Computed values

Nb5Ni, (010) film, about 13 Å thick ({110} on the underlying cubic axes), with V for the outermost Nb; HSE; calculated energy band gap 0.00 eV